Compound & Symmetry & Case & Functional & Remark & Result \\
\hline
the aqueous oxidation of the Si-H bond of SiH2(SiH3)-H (a cluster model of silicon) by H2O2 with HCl & - & 3 further explicit waters, etchant at 1 mol/L, its parts already together, one-step oxidation & DLPNO-CCSD(T)/CBS//B3LYP-D4 plus ωB97M-V/SMD solvation & this method missed its lab check; the change with temperature is unreliable & log10 of the Eyring rate per bond in s⁻¹ (80 °C, 1 mol/L of preassociated etchant) -7.8 \\
hafnium nitride & Fm-3m & free-standing 1.75 nm thick (110) film, conduction along [1-10] at 300 K, 11 atomic planes thick & RPBE on rescaled r2SCAN geometries & not checked against measurements & ballistic conductance per width (Fermi level shifted by -0.2 eV) 19.0 G₀/nm; ballistic conductance per width (Fermi level shifted by -0.1 eV) 18.7 G₀/nm; ballistic conductance per width (Fermi level shifted by +0.1 eV) 20.2 G₀/nm; ballistic conductance per width (Fermi level shifted by +0.2 eV) 19.7 G₀/nm \\
HBr-covered GaAs(110) (0.7 HBr/nm², initially bare) & - & removal of one surface atom as GaBr(g), 1.35 nm² supercell & r2SCAN+rVV10 & not checked against measurements; an upper bound & removal energy (at the easiest site found, with any ligands taken from the surface) 2.90 eV \\
Si vacancy near the pseudomorphic Si/Si0.75Ge0.25(001) interface & - & 2.0 Å into the Si from interface 1, at a site bonded to 4 Si, Fermi level at the VBM of Si0.75Ge0.25, against Si & DFT (r2SCAN) & one site in one model; a nearby site is lower; a lower state of another sort isn't counted; not checked against measurements & formation energy (charge +2) 4.38 eV; formation energy (charge +1) 4.11 eV; formation energy (charge 0) 3.95 eV; formation energy (charge -1) 4.27 eV \\